DFT results

With r2SCAN, we obtain for polar orthorhombic (Pca21) ZrO2 with Gd on 6.25% of the cation sites and compensating vacancies on 1.56% of the O sites ((001) epitaxial film, biaxial strain of +1%, alloy modelled by one Zr30Gd2O63 SQS, spatially uniform switching where the spacer layers turn polar and the polar layers turn into spacers) (remark: not checked against measurements) a ferroelectric switching energy barrier of 21.2 meV per formula unit, a ΔE(reversed − initial), same dopant site occupancy of 0.9 meV per formula unit and a ½ΔP on switching, c-axis component of 42.1 μC cm⁻².
Calculations on polar orthorhombic (Pca21) ZrO2 with Ce on 6.25% of the cation sites ((111) film at -2% biaxial strain, one quasi-random Zr30Ce2O64 cell, uniform polarization reversal with oxygen crossing the cation planes, through Pbcm) with PBEsol (remark: not checked against measurements) yield a ferroelectric switching energy barrier of 120.2 meV per formula unit, a ΔE(reversed − initial), same dopant site occupancy of 5.1 meV per formula unit and a ½ΔP on switching, c-axis component of 66.5 μC cm⁻².
With PBEsol, we obtain for polar orthorhombic (Pca21) ZrO2 with Y on 6.25% of the cation sites, Si on 3.12% of the cation sites and compensating vacancies on 1.56% of the O sites (stress-free, one quasi-random Zr29Y2SiO63 cell, uniform polarization reversal through the tetragonal structure) (remark: not checked against measurements) a ferroelectric switching energy barrier of 38.2 meV per formula unit, a ΔE(reversed − initial), same dopant site occupancy of 33.0 meV per formula unit and a ½ΔP on switching, c-axis component of 43.2 μC cm⁻².
Calculations on polar orthorhombic (Pca2_1) ZrO2, Ga on 3.12% of cation sites, Sc on 3.12% of cation sites, compensating O vacancies on 1.56% of O sites (mechanically free, single SQS configuration Zr30GaScO63, uniform polarization flip, spacer layers turn polar and polar layers turn into spacers) with PBEsol (remark: not checked against measurements) yield a ferroelectric switching energy barrier of 36.3 meV per formula unit, a ΔE(reversed − initial), same dopant site occupancy of 20.1 meV per formula unit and a ½ΔP on switching, c-axis component of 48.4 μC cm⁻².
With LDA, we obtain for polar orthorhombic (Pca21) ZrO2 with Ti on 6.25% of the cation sites ((001) film at 0% biaxial strain, one quasi-random Zr30Ti2O64 cell, uniform polarization reversal with oxygen crossing the cation planes, through Pbcm) (remark: not checked against measurements) a ferroelectric switching energy barrier of 119.6 meV per formula unit, a ΔE(reversed − initial), same dopant site occupancy of 0.2 meV per formula unit and a ½ΔP on switching, c-axis component of 66.7 μC cm⁻².
With HSE06 on r2SCAN+rVV10 geometries, we obtain for polar orthorhombic HfO2 with Si substituting for 6.25% of the cations (-3% biaxially strained (001) film, disorder represented by a single Hf30Si2O64 SQS, concerted polarization flip via Pbcm as the oxygens pass between cations from one side of their plane to the other) (remark: not checked against measurements) a ferroelectric switching energy barrier of 163.1 meV per formula unit.
With PBEsol, we obtain for polar orthorhombic (Pca21) HfO2 with Dy on 6.25% of the cation sites and compensating vacancies on 1.56% of the O sites (0 GPa, one Hf30Dy2O63 quasirandom supercell, spatially uniform +P to −P switching, cross-plane oxygen motion through Pbcm) (remark: not checked against measurements) a ferroelectric switching energy barrier of 163.1 meV per formula unit, a ΔE(reversed − initial), same dopant site occupancy of 3.1 meV per formula unit and a ½ΔP on switching, c-axis component of 67.0 μC cm⁻².
Calculations on polar orthorhombic (Pca2_1) ZrO2, Gd on 6.25% of cation sites, Ge on 3.12% of cation sites, compensating O vacancies on 1.56% of O sites (mechanically free, single SQS configuration Zr29Gd2GeO63, uniform polarization flip, spacer layers turn polar and polar layers turn into spacers) with LDA (remark: not checked against measurements) yield a ferroelectric switching energy barrier of 31.2 meV per formula unit, a ΔE(reversed − initial), same dopant site occupancy of 24.4 meV per formula unit and a ½ΔP on switching, c-axis component of 47.4 μC cm⁻².
With LDA, we obtain for polar orthorhombic HfO2 with Ce substituting for 18.8% of the cations (zero stress, one Hf26Ce6O64 SQS supercell, coherent switching path through the t-phase) (remark: not checked against measurements) a ferroelectric switching energy barrier of 28.1 meV per formula unit, a ΔE(reversed − initial), same dopant site occupancy of 1.6 meV per formula unit and a ½ΔP on switching, c-axis component of 46.3 μC cm⁻².
Calculations on polar orthorhombic (Pca21) Hf0.25Zr0.75O2 with Ge on 6.25% of the cation sites (stress-free, one quasi-random Zr23Hf7Ge2O64 cell, uniform polarization reversal with the polar and spacer layers swapping roles) with HSE06 on r2SCAN+rVV10 geometries (remark: not checked against measurements; the band's highest image may be no saddle; may be too low, as this method's own top may lie elsewhere; another path to the same state is lower) yield a ferroelectric switching energy barrier of 8.8 meV per formula unit.
Calculations on wz-Al0.75Sc0.25N:Ca,Zr with 2.08% Ca and 2.08% Zr as percentages of all cation sites (σ = 0, Al34Sc12ZrCaN48 SQS (one configuration), lowest path found for P reversal of 48 f.u., no constraint on the path) with r2SCAN+rVV10 (remark: not checked against measurements) yield a ferroelectric switching energy barrier of 73.7 meV per formula unit.
Calculations on w-GaN:Sc with Sc at 20.8% of cation sites (σ = 0, Ga38Sc10N48 SQS (one configuration), lowest path found for P reversal of 48 f.u., no constraint on the path) with LDA (remark: not checked against measurements) yield a ferroelectric switching energy barrier of 97.6 meV per formula unit.
Calculations on wz-AlN:Be,Hf with 16.7% Be and 16.7% Hf as percentages of all cation sites (fully relaxed, one Al32Be8Hf8N48 SQS, uniform switching through the layered hexagonal (P6_3/mmc) structure) with HSE06 on r2SCAN+rVV10 geometries (remark: not checked against measurements) yield a ferroelectric switching energy barrier of 160.5 meV per formula unit.
With HSE06 on r2SCAN+rVV10 geometries, we obtain for polar orthorhombic (Pca21) Hf0.5Zr0.5O2 with Mg on 3.12% of the cation sites and compensating vacancies on 1.56% of the O sites ((001) epitaxial film, biaxial strain of -2%, alloy modelled by one Zr16Hf15MgO63 SQS, spatially uniform switching where the spacer layers turn polar and the polar layers turn into spacers) (remark: not checked against measurements) a ferroelectric switching energy barrier of 58.3 meV per formula unit.
With PBEsol, we obtain for Hf-doped wurtzite AlN with Hf on 6.25% of cation sites and charge-compensating vacancies on 2.08% of cation sites (σ = 0, Al44Hf3N48 SQS (one configuration), lowest path found for P reversal of 48 f.u., no constraint on the path) (remark: not checked against measurements) a ferroelectric switching energy barrier of 77.9 meV per formula unit.
With HSE06 on r2SCAN+rVV10 geometries, we obtain for polar orthorhombic (Pca21) Hf0.5Zr0.5O2 with Sb on 6.25% of the cation sites and compensating vacancies on 1.56% of the O sites (mechanically free, single SQS configuration Hf15Zr15Sb2O63, uniform polarization flip, spacer layers turn polar and polar layers turn into spacers) (remark: not checked against measurements; may be too low, as this method's own top may lie elsewhere; another path to the same state is lower) a ferroelectric switching energy barrier of 43.8 meV per formula unit.
Calculations on polar orthorhombic (Pca21) ZrO2 with Ca on 3.12% of the cation sites and compensating vacancies on 1.56% of the O sites ((001) film at -3% biaxial strain, one quasi-random Zr31CaO63 cell, uniform polarization reversal with oxygen crossing the cation planes, through Pbcm) with LDA (remark: not checked against measurements) yield a ferroelectric switching energy barrier of 107.7 meV per formula unit, a ΔE(reversed − initial), same dopant site occupancy of -0.2 meV per formula unit and a ½ΔP on switching, c-axis component of 65.5 μC cm⁻².
With HSE06 on r2SCAN+rVV10 geometries, we obtain for polar orthorhombic Hf0.5Zr0.5O2 with Si substituting for 3.12% of the cations (σ = 0, Zr16Hf15SiO64 SQS (one configuration), lowest path found for P reversal of 32 f.u., no constraint on the path) (remark: not checked against measurements) a ferroelectric switching energy barrier of 11.8 meV per formula unit.
Calculations on polar orthorhombic (Pca21) Hf0.5Zr0.5O2 with C on 6.25% of the cation sites (stress-free, one quasi-random Hf15Zr15C2O64 cell, uniform polarization reversal with oxygen crossing the cation planes, through Pbcm) with LDA (remark: not checked against measurements) yield a ferroelectric switching energy barrier of 219.1 meV per formula unit, a ΔE(reversed − initial), same dopant site occupancy of -1.7 meV per formula unit and a ½ΔP on switching, c-axis component of 71.8 μC cm⁻².
Calculations on wurtzite AlN with Sc on 8.33% of the cation sites ((0001) film at -3% biaxial strain, one quasi-random Al44Sc4N48 cell, lowest unconstrained path found for polarization reversal in 48 formula units) with r2SCAN (remark: not checked against measurements) yield a ferroelectric switching energy barrier of 86.0 meV per formula unit.
With LDA, we obtain for polar orthorhombic (Pca21) HfO2 with Ba on 3.12% of the cation sites and compensating vacancies on 1.56% of the O sites ((001) film at +3% biaxial strain, one quasi-random Hf31BaO63 cell, lowest unconstrained path found for polarization reversal in 32 formula units) (remark: not checked against measurements) a ferroelectric switching energy barrier of 38.2 meV per formula unit.
With r2SCAN, we obtain for polar orthorhombic (Pca21) Hf0.5Zr0.5O2 with Sc on 6.25% of the cation sites and compensating vacancies on 1.56% of the O sites ((111) epitaxial film, biaxial strain of -3%, alloy modelled by one Hf15Zr15Sc2O63 SQS, spatially uniform switching where the spacer layers turn polar and the polar layers turn into spacers) (remark: not checked against measurements) a ferroelectric switching energy barrier of 39.5 meV per formula unit, a ΔE(reversed − initial), same dopant site occupancy of 20.3 meV per formula unit and a ½ΔP on switching, c-axis component of 54.0 μC cm⁻².
Calculations on w-AlN:Sc with Sc at 41.7% of cation sites ((0001) film under -3% biaxial strain, one quasirandom Al28Sc20N48 supercell, lowest of the unconstrained polarization-reversal paths found, 48 f.u. reversed) with PBEsol (remark: not checked against measurements) yield a ferroelectric switching energy barrier of 65.9 meV per formula unit.
With r2SCAN, we obtain for polar o-phase ZrO2 with Si replacing 6.25% of the cations plane by plane, in adjacent cation planes normal to its b axis (Zr30Si2O64 cell at zero stress, coherent polarization reversal along the Pbcm pathway, O ions moving across the cation planes) (remark: not checked against measurements) a ferroelectric switching energy barrier of 194.6 meV per formula unit, a ΔE(reversed − initial), same dopant site occupancy of 0.1 meV per formula unit and a ½ΔP on switching, c-axis component of 81.9 μC cm⁻².